With r²SCAN+rVV10, we obtain for Al2RhBr8 (space group C2/m, no. 12) a ⟨q_Bader⟩(Al) of 2.35 e, a ⟨q_Bader⟩(Rh) of 0.63 e and a ⟨q_Bader⟩(Br) of -0.67 e.